First-principles data

DFT-r2SCAN predicts that Rb₂Li₂PtO₄ in C2/m has a mean distance from the Rb site to its 8 nearest neighbours of 2.921 Å.